formula	space group	functional	formation energy per atom [eV atom⁻¹]
In3Al3P5Sb	Cm	r²SCAN+D4	-0.4
Ta2AlC	R3m	DFT (r2SCAN)	-0.6